cobalt atom replacing aluminum at the Σ3 [1-10](112) symmetric tilt grain boundary in NiAl of CsCl type (Γ = 1/0.80 atoms/nm²) was studied in DFT (PBEsol) (remark: not checked against measurements), where its E<sub>seg</sub>,min (from a substitutional site in bulk NiAl, negative if bound) equals -0.38 eV.